LDA gives BaGeH4 in P4/nmm (remark: doubtful: it includes the strain energy of another functional's geometry) an E_form of -0.23 eV atom⁻¹.